Computed values

RbKAuP in Amm2, neutral K-on-Au antisite, 32-atom cell by evGW@r2SCAN → calculated largest Eg near the Fermi energy 1.520 eV, calculated energy gap between occupied and unoccupied states 1.520 eV
SrRhF6 in R-3m, (11-20) slab, 10.8 Å slab by r2SCAN meta-GGA → ionization potential 7.79 eV
K2Sb2STe2Se in P1 by HSE06 hybrid DFT → avg. distance from Te to its 2 NNs 2.949 Å
VNbO4 in I4_1/a by PBEsol+DMFT → calculated bandgap energy 1.77 eV
MnCdAl4O8 in F-43m by TM → largest local magnetic moment (spin contribution) 4.404 Bohr magnetons
Ba2AuCu in Pmc21 by optB88-vdW → D(E) averaged from about 0.4 eV below to about 0.4 eV above EF 0.641 states/eV per atom
Sn2S3Se in P3m1, sulfur-site tellurium (site 4 of 6), 1 out of 18 by r2SCAN+D3(BJ) → substitution energy 0.86 eV
HfNiGe in Pnma, (010) slab, 5.7 Å slab by DFT (PBEsol) → workfunction 4.44 eV
Mg2V2O7 in C2/m by SevenNet-0 (machine-learned potential) → lowest ω_opt(Γ) (< 0 if imaginary) 65.50 1/cm
Ta5W in Cmmm by BEEF-vdW → D(E) averaged from about 0.2 eV below to about 0.2 eV above EF 1.129 states/eV per atom
Mn3FeNi2 in P4/mmm, (110) slab, 6.0 Å slab by DFT (PBEsol) (remark: doubtful) → surface energy γ 2.25 J/m^2
VCl3 in P-31m, nanosheet, 1L nanosheet by r2SCAN meta-GGA → total magnetic moment per atom 0.50 μB/atom
Ru3Sn7 in Im-3m, tin-site iron (7-fold site), 1 out of 28 by DFT (PBEsol) → substitution energy 1.89 eV
Ag2Cu7 in R-3, (11-20) surface, 4.6 Å film by DFT (PBEsol) → surface energy γ 1.55 J/m^2
Ga4Al2P3Sb3 in P3m1, neutral missing gallium atom (site 2 of 4), simulation box of 36 atoms by r2SCAN+D3(BJ) (remark: doubtful: the moment doesn't fit the electron count, so bands are partly filled on this k-mesh) → net spin magnetisation per cell 0.640 Bohr magnetons, largest local magnetic moment (spin contribution) 0.062 Bohr magnetons
Hf2TiNi4Ge4 in Immm, neutral antisite titanium on the nickel sublattice, simulation box of 33 atoms by HSEsol → D(E) averaged from about 0.4 eV below to about 0.4 eV above EF 0.357 states/eV per atom